According to r²SCAN, NaAlB14 (sodium aluminum boride) in Imma has an electrons per atom (filled shells, Al 3p) of 1.3, a band centre from the valence band top (filled shells, Al 3p) of -7.91 eV, an electrons per atom (filled shells, B 2p) of 2.4 and a band centre from the valence band top (filled shells, B 2p) of -4.66 eV. At the r²SCAN level, Sr3In6Sn5 in Pmmn shows an electrons per atom (filled shells, In 5s) of 1.3, a band centre from the Fermi level (filled shells, In 5s) of -5.46 eV, an electrons per atom (filled shells, In 5p) of 2.1, a band centre from the Fermi level (filled shells, In 5p) of -3.46 eV, an electrons per atom (filled shells, Sn 5s) of 1.5 and a band centre from the Fermi level (filled shells, Sn 5s) of -7.33 eV.